First-principles data

According to r2SCAN, for its lowest face, BeGe2Hf6 (P-62m) has a surface energy of 2.02 J/m2 and a Φ of 4.12 eV.